Calculated properties

Calculations on 3C-silver with PBE yield a mass density of 10.03 g/cm^3, a decomposition energy ΔE_d (compound minus competing phases) of 2 meV per atom, an energy of cohesion of 2.52 eV atom⁻¹ and a density of states at the Fermi energy of 0.275 per eV per atom. In experiments on Ag (Fm-3m), the density is 10.5 g/cm³ (cubic close-packed) and the cohesive energy is 2.95 eV per atom (0 K).